Computed values

* NaSr2LaS4 [P2/m], neutral Na-on-La antisite, 32-atom cell: r2SCAN+rVV10 (remark: doubtful: the moment doesn't fit the electron count, so bands are partly filled on this k-mesh) computed largest gap near EF 2.118 eV, computed ε(lowest unoccupied) − ε(highest occupied) 0.000 eV
* monoclinic La₅Ga₂ [C2/c]: PBEsol (remark: without LO-TO splitting) highest optical phonon frequency at Γ 149 1/cm
* Ga5SiP2As3Sb [P1], close pair: HSE06 computed largest gap near EF 0.681 eV, computed ε(lowest unoccupied) − ε(highest occupied) 0.000 eV
* Co5Pd3 [R3m]: r2SCAN+rVV10 density of states N(E) averaged over approximately EF ± 0.2 eV 0.817 states/eV per atom, spin polarization P close to the Fermi level -64.98 %, maximum local spin moment 2.158 μB
* trigonal Sn₃Pt₂S₈Se₂ [P3m1], As on the S site (site 5 of 8), 1/24 substitution: optB88-vdW (remark: doubtful: it includes the strain energy of another functional's geometry) substitutional energy 0.76 eV
* monoclinic Zn₆S₅Se [C2], neutral Se interstitial, 36-atom supercell: HSE06 computed largest gap near EF 2.571 eV, computed ε(lowest unoccupied) − ε(highest occupied) 2.571 eV
* Mg2Rh2Zn [P4/mbm]: PBEsol (remark: without LO-TO splitting) highest optical phonon frequency at Γ 322 1/cm
* monoclinic ordered MoSSe₀.₅Te₀.₅ [Cm], free-standing 2D crystal, 2L: r2SCAN+D3(BJ) hole effective mass (harmonic mean over directions) 1.863 m_0